Simulation summary

thermal ALD of ZrAl3 on Al-terminated D023-ZrAl3(110) from ZrBr4, then AlCl3, then H2 (doses: 10 Pa for 2 s then 100 Pa for 10 s then 100 Pa for 10 s, with 5 s purges) was studied in a mean-field microkinetic model on rev-vdW-DF2 (worse than guessing on published processes) (remark: this model missed its lab check; etching; that may be false, as this functional puts deposition too far uphill; the amount may depend on the film's assumed reach), where its net number of Al atoms deposited per unit area per cycle at 400 °C equals -11 atoms/nm² and its net number of Zr atoms deposited per unit area per cycle at 400 °C equals -3.8 atoms/nm².

Within a mean-field microkinetic model on r2SCAN+rVV10//rev-vdW-DF2 (worse than guessing on published processes), RuAl growth by thermal ALD from ruthenium acetylacetonate, Ru(acac)3, and then AlH(CH3)2 on RuAl(110) with Al/Ru termination (doses: 10 Pa for 2 s then 100 Pa for 10 s, with 5 s purges, acac: acetylacetonate) (remark: this model missed its lab check; the precursor already loosens a ligand as it lands; the model has no sink for the precursor's carbon, so any that stays limits growth; the slab's lower magnetic state isn't used; no growth of RuAl, with solid C favoured; that may be false, as this functional puts deposition too far uphill) is found to have a net number of Al atoms deposited per unit area per cycle at 100 °C of 0.00 atoms/nm² and a net number of Ru atoms deposited per unit area per cycle at 100 °C of 0.00 atoms/nm².

Within a mean-field microkinetic model on optB88-vdW//rev-vdW-DF2 (worse than guessing on published processes), thermal ALD of TiAl on Al-terminated γ-TiAl(110) from TiCpCl3, then Al(C2H5)3 (doses: 10 Pa for 2 s then 100 Pa for 10 s, with 5 s purges) (remark: this model missed its lab check; the model has no sink for the precursor's carbon, so any that stays limits growth; no growth of TiAl, with solid C favoured; that may be false, as this functional puts deposition too far uphill; the co-reactant alone keeps depositing its own metal) is found to have a net number of Al atoms deposited per unit area per cycle at 400 °C of 0.98 atoms/nm² and a net number of Ti atoms deposited per unit area per cycle at 400 °C of 0.0084 atoms/nm².

Within a mean-field microkinetic model on rev-vdW-DF2 (worse than guessing on published processes), thermal ALD of CuAl2 on Al/Cu-terminated θ-CuAl2(101) from [CuI]3, then Al(CH3)3 (doses: 10 Pa for 2 s then 100 Pa for 10 s, with 5 s purges) (remark: this model missed its lab check; growth may be false or begin too cold, as the functionals may put it too far downhill; growth from the precursor alone may be false; saturation is unsure, as dense layers rebuild the surface; by-products leave only because the model's crowding weakens their binding; unlimited, CVD-like growth from an endless supply of gas, off the film's composition, with solid C favoured; not yet steady) is found to have a net number of Al atoms deposited per unit area per cycle at 200 °C of 0.00 atoms/nm² and a net number of Cu atoms deposited per unit area per cycle at 200 °C of 0.44 atoms/nm².

Within a mean-field microkinetic model on optB88-vdW//rev-vdW-DF2 (worse than guessing on published processes), thermal ALD of Al3Sc on Al/Sc-terminated Al3Sc(111) from Sc(acac)3, then Al(CH3CH(CH2)CH3)3 (doses: 10 Pa for 2 s then 100 Pa for 10 s, with 5 s purges, acac: acetylacetonate) (remark: this model missed its lab check; the model has no sink for the precursor's carbon, so any that stays limits growth; the cycles deposit an excess of the co-reactant's metal, with solid C favoured; the co-reactant alone keeps depositing its own metal; not yet steady) is found to have a net number of Al atoms deposited per unit area per cycle at 400 °C of 72000 atoms/nm² and a net number of Sc atoms deposited per unit area per cycle at 400 °C of 0.00 atoms/nm².

Within a mean-field microkinetic model on optB88-vdW//rev-vdW-DF2 (worse than guessing on published processes), thermal ALD of CuAl on Al/Cu-terminated η2-CuAl(001) (axes b < c < a) from Cu(hfac)(cod), then Al(CH3CH(CH2)CH3)3 (doses: 10 Pa for 2 s then 100 Pa for 10 s, with 5 s purges, cod: 1,5-cyclooctadiene, hfac: hexafluoroacetylacetonate) (remark: this model missed its lab check; the precursor already loosens a ligand as it lands; the model has no sink for the precursor's carbon, so any that stays limits growth; saturation is unsure, as dense layers rebuild the surface; no growth of CuAl, with solid Al2O3 favoured; that may be false, as this functional puts deposition too far uphill; the co-reactant alone keeps depositing its own metal) is found to have a net number of Al atoms deposited per unit area per cycle at 100 °C of 0.00 atoms/nm², a net number of Cu atoms deposited per unit area per cycle at 100 °C of 0.00 atoms/nm², a net number of Al atoms deposited per unit area per cycle at 200 °C of 0.00 atoms/nm² and a net number of Cu atoms deposited per unit area per cycle at 200 °C of 0.00 atoms/nm².